RbSc5Te7Se [Cm] | LDA (remark: doubtful: it includes the strain energy of another functional's geometry) | energy of mixing from RbSc5Te8 and RbSc5Se8 in the C2/m structure -3.592 meV/atom
SrClBr [#129], neutral Cl vacancy (V_Cl), 24-atom simulation cell, with respect to the elemental phases | r2SCAN | defect formation energy 4.88 eV
Ca2Pd3AuGa4 [#115], neutral Pd-on-Ga antisite defect (Pd_Ga) (site 3 of 3), cell size N_atoms = 30 | r2SCAN+SOC | density of states within about 0.4 eV of the Fermi level 0.446 states/eV per atom
BaOsF6(11-20) slab [#148], d_slab = 3.7 Å | r2SCAN | mean distance to the nearest neighbour 2.033 Å | distance between the film's outermost nuclei 2.660 Å | shortest distance between two atoms 1.907 Å